Calculated properties

gaseous HCHO, 10 Pa in 100 Pa N₂
functional: unimolecular rate theory on PBE0-D3(BJ)
remark: the same calculation in ωB97M-V missed its lab check on main-group rates
log10 of the total unimolecular decomposition rate constant in s⁻¹ at 100 °C, one-step channels: -36.6
log10 of the total unimolecular decomposition rate constant in s⁻¹ at 200 °C, one-step channels: -26.6
log10 of the total unimolecular decomposition rate constant in s⁻¹ at 300 °C, one-step channels: -20.1
log10 of the total unimolecular decomposition rate constant in s⁻¹ at 400 °C, one-step channels: -15.5

gaseous Al(CH3O)(CH3)2, 10 Pa in 100 Pa N₂
functional: unimolecular rate theory on ωB97M(2)//PBE0-D3(BJ)
remark: the same calculation in ωB97M-V missed its lab check on main-group rates
log10 of the total unimolecular decomposition rate constant in s⁻¹ at 100 °C, one-step channels: -14.3
log10 of the total unimolecular decomposition rate constant in s⁻¹ at 200 °C, one-step channels: -8.5
log10 of the total unimolecular decomposition rate constant in s⁻¹ at 300 °C, one-step channels: -4.7
log10 of the total unimolecular decomposition rate constant in s⁻¹ at 400 °C, one-step channels: -2.0
thermal decomposition temperature, defined by k = 0.01 s⁻¹ for total one-step unimolecular decomposition: 400 °C